DFT results

- otherwise unpassivated InAs(110) surface, reaction SH* → S* + H* (decomposition of an adsorbed fragment; the group's H moves to a surface As atom that is three or more bonds from its site, and its S atom bonds to a surface In atom that is two bonds from its site) at two bonded surface atoms (In-SH and As-H), periodic surface cell, 1.57 nm²: ωB97M-V//r2SCAN+rVV10 (remark: r2SCAN+rVV10 missed its lab check on barriers) activation barrier 1.22 eV, reverse barrier (largest rise from a minimum to a saddle) 0.08 eV
- the aqueous cleavage of the Y-O bond of YF2(H2O)-OY(OH)2(H2O) (a cluster model of Y2O3) by F⁻, 3 further explicit waters, etchant at 1 mol/L, a path on which the metal first binds the new group: ωB97M-V/SMD//B3LYP-D4 (remark: this method missed its lab check; in ωB97M-V/SMD it lies below a neighboring minimum, so is no barrier from that side; includes the metal's uptake of water; the metal may hold too few waters; forms with a further bridge, which can be much lower, were left out) Gibbs energy of the third transition state relative to the separated reactants (Y-O breaks, 25 °C) -50.2 kJ/mol